compound & symmetry & method & remark & bulk modulus [GPa] \\
\hline
Cd$_{2}$Mn$_{2}$SeTe$_{3}$ & P3m1 & PET-OMat-S (machine-learned potential) & not the ground state & 38 \\
Nb$_{4}$Ru$_{3}$Mo$_{2}$ & P$\bar{3}$m1 & PBEsol & - & 246 \\
Sr3CaZn2 & P4/mmm & SevenNet-0 (machine-learned potential) & - & 18 \\
La2Si & Cmcm & SevenNet-l3i5 (machine-learned potential) & doubtful: it relaxed to a cell whose proportions differ from the given one's by over 8% & 41 \\
CuGaSeS & Cc & LDA & - & 88 \\
CaAgZnAl$_{2}$ & Imm2 & PBEsol & - & 65 \\
Sn4ZnPbS2Te4 & Cm & PET-OMat-S (machine-learned potential) & - & 18 \\
K$_{2}$ScBiTe$_{4}$ & P2/m & PET-MAD-S 1.6 (machine-learned potential) & - & 29 \\
In$_{2}$GaSb$_{3}$ & Cmc2$_{1}$ & PET-MAD-S 1.6 (machine-learned potential) & - & 44 \\
Cs$_{2}$AuInH$_{6}$ & Cm & PBEsol & - & 8 \\
Cd$_{2}$ZnS$_{2}$Te & P3m1 & Stillinger-Weber (force field) & - & 68 \\
BaIrSiO$_{6}$ & P312 & MACE-MPA-0 (machine-learned potential) & - & 103 \\
MgCd$_{2}$Se$_{3}$ & P$\bar{3}$m1 & r2SCAN & - & 69 \\
Ag$_{2}$CO$_{3}$ & P2$_{1}$/m & r2SCAN & - & 67 \\
ordered Mg$_{1.75}$Zn$_{0.25}$Ge & P$\bar{4}$3m & PET-OMAD-S (machine-learned potential) & - & 52 \\
Pd4Si3Ge & Pm & SevenNet-0 (machine-learned potential) & doubtful: it relaxed to a cell whose proportions differ from the given one's by over 8% & 130 \\
Ta$_{4}$Pt & I4/m & PET-OMat-S (machine-learned potential) & - & 208 \\
Sr$_{2}$SnS$_{3}$Se & Ama2 & PBEsol & - & 32 \\
WV$_{3}$N$_{4}$ & Pmm2 & PBEsol & - & 371 \\
Mg$_{3}$Zn$_{3}$S$_{4}$Te$_{2}$ & P3m1 & PET-OMat-S (machine-learned potential) & - & 48 \\
Ba$_{2}$TiPtO$_{6}$ & Fm$\bar{3}$m & PET-OMat-S (machine-learned potential) & - & 157 \\
Ba$_{2}$MgCdPt$_{4}$In$_{2}$ & C222 & r2SCAN & - & 79 \\
CaMgBi & I4/mmm & PBEsol & - & 41 \\
Al$_2$InGaO$_6$ & #164 & SevenNet-l3i5 (machine-learned potential) & - & 191 \\